We ran DD-PBE0 on HSE06 geometries on Mn on Ge's site in rutile GeO2 (P42/mnm) (charge -1, spin 2, about D2h symmetry, nucleus: O with 3 Ge at 1.86 to 1.93 Å, 3.45 Å from the atom with the most spin, mean of 4 alike) and found that its isotropic ¹⁷O hyperfine coupling a is -0.56 MHz, its axial ¹⁷O hyperfine coupling b (A∥ = a + 2b) is -0.26 MHz, its quadrupole coupling eQVzz/h of ¹⁷O is 7.93 MHz and its net spin on the atom (in its Voronoi cell) is 0.002 electrons.
When aqueous [As(H2PO4)2(OH)4]⁻ (octahedral, singlet, ligand bound by 2 phosphoryl O, protonated at phosphoryl O ×4; ligand, in any protonation state: phosphate) is calculated with ωB97M-V/SMD//B3LYP-D4 with no outer waters, the lowest Wiberg bond order from As to the ligand's phosphoryl O is 0.46, the highest Wiberg bond order from As to the ligand's phosphoryl O is 0.53, the lowest Wiberg bond order from As to hydroxide is 0.61 and the highest Wiberg bond order from As to hydroxide is 0.67.
When a surface O atom (bonded to Ir, and to Si of the adsorbate; 0.8 Å above the adsorbate-free surface's top heavy atom) beside reacted SiMe2Cl2 (split into C2H6ClSi (on Ir and O) and Cl (on Ir)) on Ir(111) with a quarter monolayer of O adsorbed at fcc hollows in a (2×2) pattern (coverage = 0.98/nm2) is calculated with r²SCAN ΔSCF on r²SCAN+rVV10 geometries (remark: its lab check passed, but had no case like this; other products may be lower), the core-level O 1s binding energy (from the Fermi level, calibrated to one measured line) is 529.51 eV.
When a C atom (in a molecule with no bond to the surface; bonded to H, 2 C and Ru; one of 8 alike) of intact adsorbed Ru(EtCp)2 on β-Si3N4(0001) with 6.0 NH2 and 6.0 NH per nm² (coverage 0.67 per nm²) is calculated with HSE06 ΔSCF on r²SCAN+rVV10 geometries (remark: not checked against measurements), the core-level C 1s binding-energy shift (relative to C bonded to H, 2 C and Ru in gaseous Ru(EtCp)2, a mean over 8 such atoms) is -0.81 eV.
We ran harmonic transition-state theory on RPBE//rev-vdW-DF2 on hydrogen transfer from adsorbed SiHI₃ to the Si-terminated HfSi(210) surface (b < c < a setting) to form adsorbed SiI₃ (remark: an adsorbate has partly split; it probably has a faster way to split; only an estimate, as no saddle converged; further bonds break past the saddle) and found that its log10 of the forward rate constant in s⁻¹ (200 °C) is 4.5, its log10 of the forward rate constant in s⁻¹ (300 °C) is 6.0, its log10 of the forward rate constant in s⁻¹ (400 °C) is 7.0 and its log10 of the backward rate constant in s⁻¹ (300 °C, per site at unit coverages) is 1.7.
We ran r²SCAN+rVV10 on a near-interfacial H_i defect in the a-SiO₂/single-layer MoS₂ heterostructure (0.4 Å into the monolayer MoS2 from interface 2, bonded to 1 O at charge +1, bonded to 1 S at charge -1, Fermi level at the VBM of monolayer MoS2, against H2 molecules) (remark: one site in one model; not checked against measurements) and found that its formation energy (charge 0) is 1.53 eV and its formation energy (charge -1) is 3.09 eV.
We ran RPBE//rev-vdW-DF2 on the reaction Ti(N(CH3)2)3(Cp)* → Ti(CH3NCH2)(N(CH3)2)2(Cp)* + H* on N/Ti-terminated TiN(100) (remark: the barrier may be too low, as DFT didn't follow the whole path; the reactant is unbound in this method, so this means little) and found that its activation barrier from the adsorbed reactant is 1.03 eV.
We ran rev-vdW-DF2 on the decomposition of surface-bound H₂O to surface-bound OH and H on Rh(111) with 3.0 coadsorbed CH₂CHCH₂ per nm² (surface cell area 1.01 nm²) and found that its O-H distance in the transition state (breaking bond) is 1.56 Å, its magnitude of the transition state's imaginary frequency (rigid slab) is 449 cm-1, its net Bader charge on the adsorbate in the transition state is -0.33 e and its zero-point correction to the forward barrier is -0.15 eV.
When the metathesis reaction HfF₄ + SnCl₄ → HfClF₃ + SnCl₃F in the gas phase is calculated with ωB97X-D3(BJ), the transition-state entropy at 298 K and 1 bar (relative to the separated reactants, singlet path, step 1 of 2) is -157.3 J/(mol K) and the zero-point contribution to the transition-state enthalpy (relative to the separated reactants, singlet path, step 1 of 2) is 2.8 kJ/mol.
When CdTe (F-43m) with Li replacing 3.12% of the Cd atoms (4.5×10²⁰ cm⁻³) (periodic dopant array, charge state q = 0, cell fixed to the undoped r2SCAN+rVV10 lattice, no SOC) is calculated with r²SCAN (remark: not checked against measurements), the band velocity relative to the undoped band's (corrected for the array's band folding, at the Fermi surface) is 0.97, the spectral weight kept by the unfolded band (at the Fermi surface) is 98 %, the share of the band on Li (at the Fermi surface) is 0.2 % and the share of the band on the replaced atom before doping (at the Fermi surface) is 0.5 %.
We ran r²SCAN on a Zn atom (neighbours O at 1.90, 1.94 and 2.14 Å; H at 1.62 Å; nearest metal Ga at 3.05 Å; 1.62 Å from the defect) at interstitial H (charge -1; as H on metal; nearest metals Zn at 1.6 Å, In at 1.9 Å, Zn at 2.5 Å, Ga at 3.5 Å and Ga at 3.5 Å) in amorphous InGaZnO4 (remark: not checked against measurements; a learned potential made the glass; usually not the lowest form at this charge; without the cell's charged background, about 0.2 eV higher per unit of positive charge; with the core hole its sign may differ) and found that its initial-state Zn 1s binding-energy shift (relative to its element's mean in the defect-free film) is 0.40 eV and its initial-state Zn 1s binding-energy shift (relative to the same atom without the defect) is 0.14 eV.
We ran r²SCAN on HSE06 geometries on W substituting for Hf in ordered Hf₀.₅Zr₀.₅O₂ (No. 7) (polar orthorhombic phase, Hf and Zr in alternate (001) planes, charge -1, spin 3/2, about C1 symmetry, nucleus: Zr with 7 O at 2.05 to 2.24 Å, 3.41 Å from the atom with the most spin) (remark: not checked against measurements; the sign means little, as η is near 1) and found that its quadrupole coupling eQVzz/h of ⁹¹Zr is -16.4 MHz.